Relaxed structures from a DFT study of an ordered alloy with Be on 1 of 16 Ge sites in Ge (Fd-3m); neutral Ge15Be cell of symmetry F-43m, in shear on (111) along [11-2]

They can include metastable forms, forms that only their symmetry keeps from distorting, and reference structures, such as a clean host or a free molecule. Many lattices were held, and may come from another functional.

The crystal with its guest (Ge15Be), relaxed in RPBE with its shear strain held at 21% and its other strains free:
{"group": "Cm", "cell": {"a": 13.332, "b": 8.381, "c": 8.874, "beta": 130.64}, "sites": [["Be", "2a", 0.4981, 0.5, 0.9954], ["Ge", "2a", 0.0041, 0.5, 0.0031], ["Ge", "2a", 0.3742, 0, 0.6272], ["Ge", "2a", 0.3745, 0, 0.1241], ["Ge", "2a", 0.3908, 0.5, 0.6555], ["Ge", "2a", 0.3911, 0.5, 0.1284], ["Ge", "2a", 0.492, 0.5, 0.4912], ["Ge", "2a", 0.4972, 0, 0.4963], ["Ge", "4b", 0.1134, 0.2336, 0.1156], ["Ge", "4b", 0.1301, 0.2483, 0.6309], ["Ge", "4b", 0.2474, 0.2554, 0.0008], ["Ge", "4b", 0.248, 0.2561, 0.4922]]}

The crystal with its guest (Ge15Be), relaxed in RPBE with its shear strain held at 24.5% and its other strains free:
{"group": "Cm", "cell": {"a": 13.296, "b": 8.416, "c": 9.015, "beta": 131.88}, "sites": [["Be", "2a", 0.498, 0.5, 0.9962], ["Ge", "2a", 0.003, 0.5, 0.0021], ["Ge", "2a", 0.3743, 0, 0.6266], ["Ge", "2a", 0.3746, 0, 0.124], ["Ge", "2a", 0.3925, 0.5, 0.6562], ["Ge", "2a", 0.3926, 0.5, 0.1304], ["Ge", "2a", 0.4919, 0.5, 0.4913], ["Ge", "2a", 0.496, 0, 0.4953], ["Ge", "4b", 0.1132, 0.2341, 0.1149], ["Ge", "4b", 0.1312, 0.2487, 0.6317], ["Ge", "4b", 0.2468, 0.2558, 0.0004], ["Ge", "4b", 0.2473, 0.2564, 0.492]]}

The crystal with its guest (Ge15Be), relaxed in RPBE with its shear strain held at 28% and its other strains free:
{"group": "Cm", "cell": {"a": 13.274, "b": 8.452, "c": 9.158, "beta": 133.14}, "sites": [["Be", "2a", 0.4984, 0.5, 0.9972], ["Ge", "2a", 0.0013, 0.5, 0.0007], ["Ge", "2a", 0.3747, 0, 0.626], ["Ge", "2a", 0.3748, 0, 0.1243], ["Ge", "2a", 0.3944, 0.5, 0.6571], ["Ge", "2a", 0.3945, 0.5, 0.1324], ["Ge", "2a", 0.4912, 0.5, 0.4909], ["Ge", "2a", 0.4947, 0, 0.4943], ["Ge", "4b", 0.1132, 0.2347, 0.1143], ["Ge", "4b", 0.1324, 0.2489, 0.6327], ["Ge", "4b", 0.246, 0.2563, 0.9997], ["Ge", "4b", 0.2463, 0.2566, 0.4918]]}

The crystal with its guest (Ge15Be), relaxed in RPBE with its shear strain held at 35% and its other strains free:
{"group": "Cm", "cell": {"a": 13.169, "b": 8.489, "c": 9.236, "beta": 134.35}, "sites": [["Be", "2a", 0.0005, 0, 0.0016], ["Ge", "2a", 0.0001, 0.5, 0.5103], ["Ge", "2a", 0.0001, 0.5, 0.004], ["Ge", "2a", 0.0002, 0, 0.5095], ["Ge", "2a", 0.2379, 0, 0.338], ["Ge", "2a", 0.2496, 0.5, 0.3741], ["Ge", "2a", 0.2501, 0, 0.8746], ["Ge", "2a", 0.2618, 0.5, 0.8618], ["Ge", "4b", 0.2461, 0.2576, 0.0025], ["Ge", "4b", 0.2542, 0.2423, 0.5105], ["Ge", "4b", 0.4997, 0.2638, 0.886], ["Ge", "4b", 0.4999, 0.2496, 0.364]]}

The crystal with its guest (Ge15Be), relaxed in RPBE with its shear strain held at 38.5% and its other strains free:
{"group": "Cm", "cell": {"a": 13.041, "b": 8.518, "c": 9.009, "beta": 132.95}, "sites": [["Be", "2a", 0.0021, 0, 0.0022], ["Ge", "2a", 0.0004, 0.5, 0.5108], ["Ge", "2a", 0.0008, 0.5, 0.0085], ["Ge", "2a", 0.0011, 0, 0.5129], ["Ge", "2a", 0.2375, 0, 0.3344], ["Ge", "2a", 0.2492, 0, 0.8739], ["Ge", "2a", 0.2496, 0.5, 0.3744], ["Ge", "2a", 0.261, 0.5, 0.8567], ["Ge", "4b", 0.2467, 0.2586, 0.0044], ["Ge", "4b", 0.2547, 0.2413, 0.5122], ["Ge", "4b", 0.4987, 0.2624, 0.8849], ["Ge", "4b", 0.4991, 0.2503, 0.3617]]}

The crystal with its guest (Ge15Be), relaxed in RPBE with its shear strain held at 31.5% and its other strains free:
{"group": "Cm", "cell": {"a": 13.236, "b": 8.475, "c": 9.286, "beta": 134.4}, "sites": [["Be", "2a", 0.4986, 0.5, 0.9982], ["Ge", "2a", 0.375, 0, 0.6256], ["Ge", "2a", 0.3751, 0, 0.1248], ["Ge", "2a", 0.3969, 0.5, 0.659], ["Ge", "2a", 0.397, 0.5, 0.1351], ["Ge", "2a", 0.4906, 0.5, 0.4905], ["Ge", "2a", 0.493, 0, 0.4929], ["Ge", "2a", 0.499, 0, 0.9989], ["Ge", "4b", 0.1133, 0.2354, 0.1135], ["Ge", "4b", 0.134, 0.2492, 0.6342], ["Ge", "4b", 0.245, 0.257, 0.9989], ["Ge", "4b", 0.245, 0.257, 0.4909]]}
